Formula	Symmetry	Case	Functional	Result
Bi2Ta3Te5	I-43m	-	r2SCAN+rVV10	modulus of rigidity 69 GPa; elastic modulus (E) 169 GPa
Ga₄ZnHg₃Cs₄Te₁₂	C2/c	-	DFT-HSE06	theoretical band-gap energy 1.81 eV
Ni2GeO4	Pnma	-	r2SCAN+U	formation energy per atom -1.54 eV per atom
A15 W3Si	Pm-3n	(211) surface	DFT-r2SCAN	surface energy per unit area 2.78 J/m²